First-principles data

crystal  theory  remark  formation energy (against CH4(g), H2O(g) and H2(g)) [eV]
CH₃CCHC(CH₂)O(ads) on NiAl(100) with Al termination  rev-vdW-DF2  this method missed its lab check  2.89